kyanite (Al₂SiO₅) (+3% uniaxial strain along [010]) was studied in evGW0@r2SCAN, where its theoretical smallest direct gap equals 8.960 eV. In the lab, unstrained Al2SiO5 (kyanite, P-1) shows a band gap of 9.4 eV (300 K, normal-incidence specular reflectance).
Within GGA-PBEsol, TiMnIr6 (space group P-6m2) is found to have a volume of 13.7 Å³ per atom.
Within r²SCAN, TiPdPb intermetallic (space group F-43m) is found to have a density of 9.717 g/cm³, a mean distance to the nearest neighbour of 2.717 Å, a lattice constant a of 6.275 Å and a mean distance from the Pd site to its 8 nearest neighbours of 2.717 Å.
potassium calcium titanium selenide (K₂CaTiSe₄) (space group P2/m) was studied in r²SCAN, where its mean electron mass equals 0.65 electron masses.